Computed values

With r2SCAN meta-GGA, we obtain for interstitial Re in Ti2N (P42/mnm) an atomic magnetic moment of rhenium of 0 μB, a relaxation volume ΔV_rel of 21.2 Å^3 and a d_min(Re-Ti) of 2.19 Å.